{"compound": "polar orthorhombic HfO2", "space_group": "Pca21", "system": "Y_Hf-Zr_Hf, charge 0, spin 1/2, about C1 symmetry, nucleus: Hf with 7 O at 2.08 to 2.21 Å, 2.13 Å from the atom with the most spin", "method": "PBEsol on HSE06 geometries", "remark": "the electron may be partly the host's own; the isotropic part lacks core polarization", "isotropic hyperfine coupling constant of ¹⁷⁷Hf [MHz]": -13.0, "dipolar ¹⁷⁷Hf hyperfine coupling constant T (A∥ = a_iso + 2T) [MHz]": -0.37}